Task: estimate the optB88-vdW//rev-vdW-DF2 result for Mo((CH3)3CN)2(N(CH3)2)2* → Mo((CH3)3CN)(N(CH3)2)2* + (CH3)3CN* on Mo(321) at an B precoverage of 16.2 nm⁻² (1.67 nm² surface supercell) (remark: the same calculation in rev-vdW-DF2 missed its lab check on clean surfaces' barriers; the barrier may be far too high, as the path may not begin at the reactant's lowest pose; the surface itself rearranges; only an estimate, as no saddle converged; the clean surface's value is doubtful).
Answer: ΔE_TS relative to the clean surface (gas-phase reference for both) 0.83 eV

Q: What does optB88-vdW//rev-vdW-DF2 give for dissociation of adsorbed H2 into 2 adsorbed H atoms on Ir(211) at a F precoverage of 14.6 nm⁻² (1.09 nm² surface supercell) (remark: the same calculation in rev-vdW-DF2 missed its lab check on clean surfaces' barriers; the layer has a lower arrangement that the search missed; the layer rearranges into a higher form than its reference, and a lower one may exist; getting through the layer probably has a higher barrier; the clean surface's value is doubtful; it binds differently on the clean surface)?
A: The ΔE_TS relative to the clean surface (gas-phase reference for both) is 0.20 eV.

Q: What does RPBE//rev-vdW-DF2 give for Ru(acac)2(CO)2* → Ru(acac)(CO)2* + acac* (acac = acetylacetonate) on Ru(0001) with a preadsorbed CH3 layer of 5.0 per nm² (1.59 nm² cell, acac: acetylacetonate) (remark: the clean surface's value is doubtful)?
A: The ΔE_TS relative to the clean surface (gas-phase reference for both) is 2.19 eV.

Q: What does optB88-vdW//rev-vdW-DF2 give for the reaction CH3CH2I* → C2H5* + I* on Rh(111) precovered with 1.9 (EtCp) per nm² (1.57 nm² cell) (remark: the same calculation in rev-vdW-DF2 missed its lab check on clean surfaces' barriers; the clean surface's cell may differ in width)?
A: The ΔE_TS relative to the clean surface (gas-phase reference for both) is 0.11 eV.

Q: What does RPBE//rev-vdW-DF2 give for the reaction Co(tmeda)Cl2* → Co(CH3N(CH2)CH2CH2N(CH3)CH3)Cl2* + H* on Si-terminated CoSi2(111) precovered with 8.1 H per nm² (1.49 nm² cell, tmeda: tetramethylethylenediamine) (remark: the layer has a lower arrangement that the search missed; the barrier may be far too high, as the path may not begin at the reactant's lowest pose; the clean surface was searched harder than the layer; the clean surface's value is doubtful)?
A: The ΔE_TS relative to the clean surface (gas-phase reference for both) is 1.15 eV.

Task: estimate the rev-vdW-DF2 result for the reaction Co(iPr-amd)2* → Co(CH3CH(CH2)NC(CH3)NCH(CH3)CH3)(iPr-amd)* + H* on Co/Si-terminated CoSi(100) precovered with 5.1 Cl per nm² (1.56 nm² cell, iPr-amd: N,N'-diisopropylacetamidinate) (remark: this method missed its lab check on clean surfaces' barriers; the surface itself rearranges; the layer rearranges into a higher form than its reference, and a lower one may exist; the clean surface was searched harder than the layer; it binds differently on the clean surface).
Answer: ΔE_TS relative to the clean surface (gas-phase reference for both) 3.45 eV